Simulation summary

hexagonal tantalum heminitride (space group P-31m) by DFT-PBEsol => bulk modulus B 305 GPa; vs expt.: Ta2N (phase not stated): bulk modulus 360 GPa
SrCaHf7O16 (space group R3) by DFT (r2SCAN) => G 98 GPa, Young's modulus 252 GPa
Co16PtSi15 (space group Fm-3m) by DFT (r2SCAN) => cell volume per atom 10.7 Å³/atom
(21-1)-oriented Li3AgZn surface (space group P2_1/m) by DFT (r2SCAN) => WF 3.62 eV
CrSb7As24Te48 (space group Cm) by r2SCAN+rVV10 => cell volume per atom 31.0 Å³/atom
LiAg15Al16Se8S24 (space group P1) by r2SCANh => magnetic moment 0.00 μB/atom
CaZnSeS (space group P3m1) by hybrid DFT (HSE06) => magnetic moment 0.00 μB/atom
(001)-oriented Cu33Ag7 surface (space group P1) by the study of adsorption in HSE06+D4 (starting from r2SCAN's structures) => adsorption energy of sulfur from HSE06 with the D4 dispersion correction -1.82 eV
CrHfF6 (space group I4/mmm) by r2SCAN+U => magnetic moment 0.00 μB/atom
CaNi7Al16O32 (space group Cm) by r2SCAN+U => ΔEf -2.80 eV/atom
Sr6CdHf(BO3)6 (space group R-3) by G₀W₀@r2SCAN => calculated G0W0 band gap 7.02 eV
Zn2SnGeN4 (space group Pmn2_1) by r2SCAN, without spin-orbit coupling, over all directions => conduction-band effective mass 0.14 mₑ